K7O2I2Cl (I4/mmm, no. 139) by r²SCAN+rVV10 -> K–O nearest-neighbor distance 2.54 Å, K–I nearest-neighbor distance 3.56 Å, K–Cl nearest-neighbor distance 3.57 Å
Ru2Sb2O7 (Fd-3m) by DFT-r2SCAN -> m_e* 3.60 m₀
CaMgPdGa2 (Imm2, no. 44) by DFT-r2SCAN -> optical absorption per unit volume of a small spherical particle in water between 400 and 700 nm 22 μm²/μm³, optical absorption per unit volume of a small spherical particle in water between 700 and 1350 nm 5.1 μm²/μm³
CaAu2Al2 (P4/nmm, no. 129) by DFT-r2SCAN -> average partial charge on calcium by Bader partitioning 1.44 e, average partial charge on gold by Bader partitioning -2.36 e, average partial charge on aluminum by Bader partitioning 1.64 e
Ti(SeO3)2 (P21/c, no. 14) by DFT-r2SCAN -> average partial charge on titanium by Bader partitioning 2.41 e, average partial charge on selenium by Bader partitioning 2.17 e, average partial charge on oxygen by Bader partitioning -1.13 e
CsKSnF4 (I4mm, no. 107), 119Sn Mössbauer spectroscopy by r²SCAN+rVV10 -> chemical isomer shift of tin relative to SnO2 or CaSnO3 3.13 mm/s, Sn quadrupole splitting 1.93 mm/s, Sn-site V_zz -23.2 ×10²¹ V/m², electric field gradient asymmetry η at the tin nucleus 0.00
UI3Br (Cmcm, no. 63) by r²SCAN+rVV10 -> U–Br nearest-neighbor distance 2.66 Å, U–I nearest-neighbor distance 2.90 Å
Ni4PtGa (Imma, no. 74) by DFT-r2SCAN -> magnetisation μ_0M 0.38 T, spin polarization at the Fermi level -62 %
orthorhombic potassium calcium fluoride (Pnma, no. 62) by DFT-r2SCAN -> number of electrons in occupied 3p states per K atom 6.0, centre of gravity of the occupied K 3p states with respect to the top of the valence band -9.36 eV, number of electrons in occupied 2p states per F atom 5.8, centre of gravity of the occupied F 2p states with respect to the top of the valence band -0.58 eV
HfTi4N (C2/c, no. 15) by DFT-r2SCAN (remark: metallic, and in good metals electrons carry most of the heat) -> Pugh's ratio B/G 1.90, longitudinal sound velocity v_L 5.97 km/s, S-wave velocity V_S 3.32 km/s, Debye sound velocity v_D 3.70 km/s, θ_Debye 439 K, amorphous limit of the lattice thermal conductivity 1.1 W/mK
FeCl2F (Pnna, no. 52) by r²SCAN+U -> ΔE_f -1.50 eV/atom
MnAu2 (I4/mmm) by DFT-r2SCAN -> net spin moment 1.40 μB per atom; vs observed: saturation moment per atom = 1.13 μB (tetragonal, in a saturating field, field-induced ferromagnetic state, fields up to 300 kOe, pulsed-field magnetization)
LaPtAu (C2/m) by DFT-r2SCAN -> optical absorption per unit volume of a small spherical particle in water between 400 and 700 nm 14 μm²/μm³, optical absorption per unit volume of a small spherical particle in water between 700 and 1350 nm 7.6 μm²/μm³
MnPt7Sb2 (I4/mmm), 121Sb Mössbauer spectrum by DFT-r2SCAN -> chemical isomer shift of antimony with respect to InSb 2.17 mm/s, Sb quadrupole coupling constant 1.58 mm/s, Sb-site V_zz -3.60 ×10²¹ V/m², electric field gradient asymmetry η at the antimony nucleus 0.00
BiMgGa2O6 (C2/c) by DFT-r2SCAN -> number of electrons in occupied 6s states per Bi atom 1.5, centre of gravity of the occupied Bi 6s states with respect to the top of the valence band -8.86 eV, number of electrons in occupied 6p states per Bi atom 1.2, centre of gravity of the occupied Bi 6p states with respect to the top of the valence band -4.69 eV, number of electrons in occupied 4s states per Ga atom 0.5, centre of gravity of the occupied Ga 4s states with respect to the top of the valence band -6.28 eV
La14InAl (P4/mmm, no. 123) by DFT-r2SCAN -> ΔE_f -0.13 eV/atom